We ran PBE0-D3(BJ)//ωB97X-D3(BJ) on the gas-phase dissociative electron attachment e⁻ + Si3Cl8 → SiCl3SiClSiCl3⁻ + Cl (parent molecule: octachlorotrisilane) (remark: not checked against measurements) and found that its thermochemical threshold energy at 0 K is 1.00 eV. We ran r2SCAN-D4//ωB97X-D3(BJ) on the gas-phase DI channel e⁻ + SiH2ClI → 2e⁻ + SiH2I⁺ + Cl (remark: not checked against measurements) and found that its thermochemical threshold energy at 0 K is 12.26 eV. We ran r2SCAN-D4//ωB97X-D3(BJ) on the gas-phase dissociative electron attachment e⁻ + EtNH2 → NHEt⁻ + H (parent molecule: ethylamine) (remark: not checked against measurements) and found that its thermochemical threshold energy at 0 K is 3.57 eV. We ran PBE0-D3(BJ)//ωB97X-D3(BJ) on the gas-phase dissociative ionization e⁻ + Ru(Me-amd)(CO) → Ru(Me-amd) + CO⁺ + 2 e⁻ (Me-amd: N,N'-dimethylacetamidinato) (remark: not checked against measurements; a ground state's spin is unsure) and found that its thermochemical threshold energy at 0 K is 16.78 eV.